Formula  Symmetry  Functional  Result
Mn3CaCl8  R-3m  r²SCAN+U+rVV10  mean atoms-in-molecules (AIM) charge on Ca 1.58 e; mean atoms-in-molecules (AIM) charge on Mn 1.45 e; mean atoms-in-molecules (AIM) charge on Cl -0.74 e
Lu2SrSe4  Pnma  r²SCAN+rVV10  V/N 26.3 Å³ per atom